cation-codoped polar orthorhombic HfO2 containing Y (3.12% of cation sites) and Ta (3.12% of cation sites) (fully relaxed, one Hf30YTaO64 special quasirandom structure (SQS), single-domain, x_1 along the long axis and x_3 along P, with P referenced to fluorite) was studied in r2SCAN+rVV10 (remark: not checked against measurements), where its elastic tensor component C44 equals 98 GPa, its elastic tensor component C55 equals 98 GPa and its elastic tensor component C66 equals 140 GPa. a free-standing (011) film of 4 cation layers cut from polar orthorhombic (Pca21) ZrO2 (polar axis c, with 1 × (F⁻ added on the positive face and O replaced by F on the negative face) per 38 Å² cell) was studied in r2SCAN+rVV10 (remark: not checked against measurements; the k-mesh can miss a band edge), where its bulk-referenced electron affinity (positive polarization face) equals 4.04 eV and its Eea relative to the bulk conduction-band edge (negatively polarised face) equals 2.25 eV. An O atom (bonded to 3 In at 2.10 to 2.13 Å) in In2O3 (amorphous) (quenched structure 2, no defects) was studied in LAK on r2SCAN geometries (remark: such values missed their lab check; a learned potential made the glass), where its nuclear quadrupole coupling constant C_Q of ¹⁷O equals 4.89 MHz. Within HSE06 hybrid DFT, Zn on Si's site in beta-Si3N4 (P63/m) (charge -1, spin 1/2, about Cs symmetry, nucleus: Si with 4 N at 1.72 to 1.74 Å, 1.74 Å from the atom with the most spin, mean of 2 alike) is found to have a net unpaired spin inside the atomic Voronoi polyhedron of 0.005 electrons, a s-orbital spin population in the atom's PAW sphere of -0.003 electrons, a site-projected net spin of p character (PAW sphere) of -0.006 electrons and a Nd↑ − Nd↓ in the atom's PAW sphere of 0.007 electrons. A Cl atom (in Cl3Hf; bonded to Hf) of reacted HfCl4 (split into Cl3Hf (on Mo and O) and Cl (on Mo)) on p(2×1)-O/Mo(110) (0.5 ML, threefold hollow) (adsorbed at a surface density of 0.89 × 10¹⁴ per cm²) was studied in r2SCAN ΔSCF on r2SCAN+rVV10 geometries (remark: not checked against measurements; other products may be lower), where its chemical shift of the chlorine 2p3/2 binding energy relative to chlorine bonded to hafnium in HfCl4 vapour, corrected by adding the work function of the adsorbate-free surface equals -1.89 eV, its initial-state contribution to the Cl 2p3/2 core-level shift relative to Cl bonded to Hf in gas-phase HfCl4, with the work function of the adsorbate-free surface added equals -0.13 eV and its electronic relaxation part of the work-function-corrected chlorine 2p3/2 XPS shift vs. Cl attached to Hf in HfCl4 vapour (Φ of the adsorbate-free surface added) equals -1.76 eV. polar o-Hf0.5Zr0.5O2 with 12.5% of the cations replaced by La and 3.12% of the O sites left vacant as compensation (zero stress, one Hf14Zr14La4O62 special quasirandom structure (SQS)) was studied in DFT-LDA (remark: not checked against measurements), where its a equals 5.228 Å, its b equals 5.067 Å and its cell parameter c equals 5.110 Å. Within r2SCAN meta-GGA, tin impurity at the CSL Σ7 (21-30)[0001] symmetric tilt boundary in close-packed hexagonal ruthenium (areal solute density 1/0.61 nm⁻²) (remark: only its sign was checked against measurements; the host has moments that may be an artifact) is found to have a Rice-Wang embrittlement energy per solute atom, signed negative for embrittlers and positive for cohesion enhancers, solute not redistributed after cleavage of -0.78 eV and an areal change in separation energy caused by the solute, with no solute rearrangement to other sites on the fracture surface of -0.20 J m⁻². Within a collision-limit estimate on r2SCAN-D4//PBE0-D3(BJ), the gas-phase reaction Ru(OAc)2 → Ru(OAc) + OAc (remark: not checked against measurements) is found to have an upper-bound log10 k(p→∞) at 200 °C, with k in s⁻¹ of -27.9, an upper-bound log10 k(p→∞) at 300 °C, with k in s⁻¹ of -19.4 and an upper-bound log10 k(p→∞) at 400 °C, with k in s⁻¹ of -13.5. The point defect O_{P} in cubic InP (F-43m, #216) (spin magnetic moments of 0 and 1 μB in charge states +1 and 0, respectively) was studied in r2SCAN meta-GGA (remark: such values missed their lab check), where its emission FWHM at 0 K for hole capture in charge state 0 equals 0.12 eV. Within CCSD(T)//ωB97X-D3(BJ), dissociative electron attachment to gas-phase SbI3 yielding SbI2⁻ + I (remark: not checked against measurements; a ground state's spin is unsure) is found to have a 0 K thermochemical threshold energy of -0.14 eV. Within DD-PBE0, a peroxo species hosting self-trapped holes (charge state +2) in the amorphous phase of InGaZnO4 (on atoms within a few Å of an O site at the VBM, initially bonded to Ga (1.79 Å), Zn (1.90 Å) and Zn (2.05 Å), EF at the CBM, relative to the pristine film) (remark: a learned potential made the glass; not checked against measurements, and a related check on crystals missed; one site in one model) is found to have a defect formation energy, q = +2 of 4.01 eV. Within r2SCAN+rVV10, HfO2 (polar orthorhombic, Pca2_1) co-doped with Al on 3.12% and Gd on 3.12% of cation sites, with charge-compensating vacancies on 1.56% of the O sublattice (zero stress, single Hf30AlGdO63 SQS, homogeneous polarization switching via Pbcm, O ions crossing the cation planes) (remark: 4f levels left out) is found to have a saddle-point volume per cation site of 32.56 Å^3 and a calculated band gap (at the transition state) of 4.1 eV.